revPBE+D3(BJ) gives Ba2Ge in Pnma (remark: doubtful: it includes the strain energy of another functional's geometry) an E_form of -0.53 eV atom⁻¹.
optB88-vdW predicts that Cr2Ti4CN in P-3m1 (remark: doubtful: it includes the strain energy of another functional's geometry) has an E_form of -0.64 eV atom⁻¹.
PET-OMAD-S (machine-learned potential) predicts that InS in Fm-3m (remark: doubtful: it includes the strain energy of another functional's geometry) has an E_form of -0.46 eV atom⁻¹. Experiment gives InS (Pnnm) a formation enthalpy of -138.1 kJ/mol (298.15 K).
optB88-vdW gives MoSSe in P63mc an E_form of -0.85 eV atom⁻¹.
DFT-PBE gives Ni7PtGe7Si in Cm (remark: doubtful: it includes the strain energy of another functional's geometry) an E_form of -0.28 eV atom⁻¹.
TPSS gives TaHfB2 in P4/mmm an E_form of -0.57 eV atom⁻¹.
DFT (LDA) gives MoPtSe3Te in P3m1 (remark: doubtful: it includes the strain energy of another functional's geometry) an E_form of -0.18 eV atom⁻¹.
DFT-PBE predicts that GaAlSc4N6 in C2 has an E_form of -1.39 eV atom⁻¹.